Calculations on an O atom (neighbours Zn at 1.94 Å (which has 4 O), Zn at 1.95 Å (4 O), Zn at 2.06 Å (5 O), In at 2.51 Å (6 O); 3.32 Å from the defect) at an O vacancy (charge 0; the missing O was bonded to 2 In and 2 Zn; nearest metals In at 1.7 Å, Zn at 1.8 Å, In at 2.4 Å, Ga at 3.0 Å and Zn at 3.5 Å) in InGaZnO4 (amorphous) (1 eV broadening applied, energy calibrant: measured ZnO peak) with r²SCAN with half a core hole (remark: not checked against measurements; a learned potential made the glass; includes a lasting rearrangement of the glass) yield a cross section at the 1st of 4 maxima in the O K-edge NEXAFS spectrum of 0.78 Mb, a σ_abs at O K-edge peak 2 of 4 of 0.79 Mb, an absolute height of the 3rd of 4 oxygen K-edge absorption peaks of 1.15 Mb and an O K-edge XAS intensity at the top of peak 4 of 4 (as a cross section) of 0.67 Mb.